Simulation summary

Compound & Symmetry & Case & Functional & Remark & Result & lab value \\
\hline
GaAlAsSb & P3m1 & -1% biaxial strain in the (0001) plane & PBE0 & doubtful: the run may have ended in a false, metastable or unconverged electronic or spin state & theoretical E$_g$^dir 0.517 eV & - \\
ordered Na$_{0.75}$Li$_{0.25}$I & P-43m & - & PBE0@PBE & - & theoretical band gap E$_g$ 5.50 eV & - \\
ordered WSe$_{0.5}$Te$_{1.5}$ & P-3m1 & at 4 GPa & LDA & - & theoretical band gap E$_g$ 0.37 eV & - \\
HgMg$_2$SeTe$_2$ & I-4m2 & - & PET-OMat-S (machine-learned potential) & - & frequency of the lowest Γ-point optical mode (negative values denote imaginary frequencies) 30.54 cm⁻¹ & - \\
Pb$_7$S$_4$Se$_4$Sn & Cmmm & - & PBEsol & - & frequency of the lowest Γ-point optical mode (negative values denote imaginary frequencies) -89.44 cm⁻¹ & - \\
ordered Cd$_{0.5}$Zn$_{0.5}$Te & Cm & +1.5% biaxial strain in the (001) plane & GLLB-SC & - & orientationally averaged effective hole mass (harmonic average) 0.255 mₑ & - \\
SrPbSbI & R3m & - & rev-vdW-DF2 & - & electron band mass 0.34 mₑ & - \\
C$_3$Si$_7$ & R3m & +1.5% biaxial strain in the (0001) plane, other dimensions held & PBE & - & average distance from each atom to its closest neighbor 2.002 angstrom; minimum distance from C to its nearest neighbors 1.908 angstrom; distance from carbon to the furthest atom in its first coordination sphere 1.999 angstrom & - \\
ordered Ge$_{2.5}$Sn$_{0.5}$N$_4$ & Pm & +1% biaxial strain in the (100) plane & r²SCAN & - & strain energy 2.521 meV/atom; mean in-plane normal stress in the tension-positive convention 3.081 GPa & - \\
Hg$_2$S$_3$Sn & P-3m1 & - & PBEsol & - & DOS within ~0.2 eV of E$_F$ 0.207 states/eV per atom; modulus of rigidity (Hill average) 21.81 GPa; modulus of elasticity (Hill average) 59.65 GPa; C11 106.8 GPa; C12 61.55 GPa; C13 59.74 GPa & - \\
LaLuN$_2$ & P4/mmm & - & MACE-MPA-0 (machine-learned potential) & without LO-TO splitting & highest phonon wavenumber at q = 0 (without LO–TO splitting) 362 cm⁻¹ & - \\
B2 CoAl & Pm-3m & on the lattice of CoFe & PET-OMat-S (machine-learned potential) & - & modulus of rigidity (Hill average) 105.3 GPa; modulus of elasticity (Hill average) 265.4 GPa; C11 271.6 GPa; C12 140.2 GPa; C44 144.6 GPa & unstrained CoAl (Pm-3m): Young's modulus = 300 GPa \\
Al$_4$Ga$_2$N$_3$Sb$_3$ & P3m1 & - & r²SCAN+rVV10 & - & cell parameter a 3.122 angstrom; unit-cell parameter c 24.91 angstrom; crystal density 5.171 g/cc; average distance from each atom to its closest neighbor 2.207 angstrom & - \\
GeO$_2$Pb & Cmc2$_1$ & - & LDA & doubtful: it includes the strain energy of another functional's geometry & formation energy -1.28 eV atom⁻¹ & - \\
S$_2$V & P-3m1 & - & PBE+D3(BJ) & - & DOS within ~0.2 eV of E$_F$ 0.697 states/eV per atom; mean Fermi velocity ⟨v$_F$⟩ 3.352 10⁵ m/s & - \\
AgCrSeTe & R3m & - & PBE & - & magnetization M 0.75 μB per atom & - \\